According to DFT-PBE, In4Ga3As7 (space group R3m) has a volume of 27.1 A^3/atom.
At the DFT-PBE level, gallium aluminum nitride (Ga₃AlN₄) (space group No. 26) ([100] axis strained uniaxially by -3%) shows a ΔE vs. the undeformed cell of 9.846 meV/atom and a uniaxial stress (tension positive) of -9.154 GPa.
According to DFT (LDA), thallium silver selenide (Tl₅AgSe₃) (space group No. 189) (remark: doubtful: it includes the strain energy of another functional's geometry) has a formation energy from the elements of -0.04 eV/atom.
According to DFT-PBEsol, niobium (Nb) (space group No. 229) has an electronic DOS in a window of about ±0.2 eV centered on the Fermi energy of 1.466 states/eV per atom and a mean Fermi velocity ⟨vF⟩ of 5.799 10⁵ m/s.
According to DFT-PBE, barium hafnium titanium oxide (Ba₃HfTi₂O₉) (space group No. 25) ([010] axis strained uniaxially by -0.8%) has an electron band mass of 0.82 m_0.
According to PET-OMat-S (machine-learned potential), PtPdGeSi (space group Pm) has a GH of 50.09 GPa and a Young's modulus (Voigt–Reuss–Hill average) of 134.7 GPa.
According to EAM (force field), hcp palladium (space group No. 194) ((101̄0) in-plane biaxial strain of +2%) has a lowest zone-center optical phonon frequency (negative if imaginary) of 68.76 cm-1.
According to DFT-PBEsol, Co₃NiGeSi₃ (space group No. 146) (in the Co₃PtGeSi₃ lattice) has an electronic DOS in a window of about ±0.2 eV centered on the Fermi energy of 0.440 states/eV per atom.
At the PBE+D3(BJ) level, In₂CS (space group No. 156) (remark: doubtful) shows a C44 of 17.06 GPa, a ν_VRH of 0.319, an isotropic aggregate VP of 4.512 km/s, an isotropic aggregate VS of 2.327 km/s and a Debye temperature from elastic wave velocities of 280.8 K.
At the DFT-r2SCAN level, intermetallic PdHgPb₄ (space group No. 97) (uniaxially strained by +2% along [001], zero transverse strain) shows an average distance from each atom to its closest neighbor of 3.075 Å, a minimum distance from Pd to its nearest neighbors of 2.920 Å and a maximum first-shell bond length around palladium of 3.152 Å.
According to DFT-PBEsol, lanthanum indium iron oxide (La₂InFeO₆) (space group No. 148) has a volume of 13.0 A^3/atom.
At the DFT-PBEsol level, intermetallic Co₃PdMn₂ (space group No. 156) (strained +2.25% in shear between [0001] and [112̄0]) shows a net spin moment of 0.88 μ_B/atom.
At the DFT-PBEsol level, Cd₂Sn₂AsP₃ (space group No. 8) (remark: doubtful: it includes the strain energy of another functional's geometry) shows an energy difference ΔE with respect to the C2 ordered configuration of 26.67 meV/atom.
At the DFT-PBEsol level, a nanosheet of platinum disulfide (PtS₂) shows a unit cell dimension a of 3.531 Å, an average distance from each atom to its closest neighbor of 2.375 Å and a distance between the outermost atomic planes of 2.437 Å.
According to DFT (LDA), Ga₄TeSe₂S (space group No. 156) has a formation energy from the elements of -0.53 eV/atom.
According to DFT (LDA), SnSi₃Ge₄ (space group No. 215) has a calculated minimum vertical band gap of 0.185 eV.
According to PBE+D3(BJ), molybdenum platinum selenide (MoPtSe₄) (space group No. 187) has a formation energy from the elements of -0.26 eV/atom.
At the DFT-PBE level, Ti3SnO8 (space group C2/m) (+1.2% biaxial strain in the (001) plane) shows an electron band mass of 0.73 m_0.
At the DFT (LDA) level, W2In2PC (space group Amm2) shows a volume of 16.3 A^3/atom.
At the PET-OMat-S (machine-learned potential) level, intermetallic Co₂Ni₂Cu (space group No. 160) ((0001) in-plane biaxial strain of -0.75%) shows a volume of 10.9 A^3/atom.
According to PET-OMAD-S (machine-learned potential), iron nickel oxide (FeNi₂O₄) (space group No. 227) ((001) in-plane biaxial strain of +1.6%) has a ΔE vs. the undeformed cell of 1.679 meV/atom and an avg. in-plane stress (+ = tension) of 2.035 GPa.
According to PBE+D3, magnesium metasilicate (MgSiO₃) (space group No. 44) (input geometry with Cm symmetry) has a formation energy from the elements of -2.61 eV/atom. Experiment gives MgSiO3 (enstatite, Pbca) a formation enthalpy of -1547.8 kJ/mol (298 K).
According to PET-OMat-S (machine-learned potential), sodium gold copper phosphide (NaAu₂Cu₂P₄) (space group No. 164) has a C11 of 116.0 GPa, a C12 of 91.85 GPa, a C13 of 32.07 GPa, a C33 of 76.94 GPa and a C44 of -7.38 GPa.
At the DFT-PBE level, zinc iron oxide (ZnFeO₂) (space group No. 123) shows a DOS at the Fermi level of 0.607 states/eV per atom, a mean Fermi velocity ⟨vF⟩ of 2.118 10⁵ m/s, a degree of spin polarisation around EF of -96.54 % and a largest local spin magnetic moment μ_spin of 3.570 μ_B.